Compound; Symmetry; Case; Method; Remark; Result
product-side complex on the gas-phase ligand-exchange pathway from SnCl2 + Al(C2H5)3 to Sn(C2H5)Cl + Al(C2H5)2Cl; -; total electron spin 0; ωB97X-D3(BJ); -; "r_Sn–Cl (bond cleaved in the reaction) 2.61 Å; Sn-Cl Mayer bond order (bond broken by the reaction) 0.50; r_Al–C (bond cleaved in the reaction) 3.92 Å; Al-C Mayer bond order (bond broken by the reaction) 0.00; tin–carbon distance for the bond that the reaction forms 2.17 Å; Mayer bond order of the new Sn–C bond made by the reaction 1.02"
Bi3SbTe6; R-3m; interstitial Ag, an ordered alloy; r²SCAN+rVV10 with HSE06 band edges; "a lower state may be missing; this method missed its lab check"; "upper limit of the stable charge-state range 1 e; minimum stable charge state 0.00 e"
Ni(acac)2 adsorbed on Ni/Si-terminated NiSi(111) precovered with 3.9 CH3 per nm²; -; 1.54 nm² cell, acac: acetylacetonate; optB88-vdW//rev-vdW-DF2; the same calculation in rev-vdW-DF2 missed its lab check on clean surfaces; "E_ad (negative = bound) -1.58 eV; ΔE_ads relative to the clean surface (positive = weaker adsorption) 1.07 eV"
cubic yttria; Ia-3; calcium–hydrogen defect pair (Ca_Y–H_i), charge 0, C1 symmetry, local vibrational mode: the 3rd highest of 3, a bend or wag of H across its bond to O; r2SCAN; -; "harmonic frequency ω 755 cm-1; ω_harm (¹⁶O→¹⁸O, one O at 0.98 Å from defect H) 753 cm-1"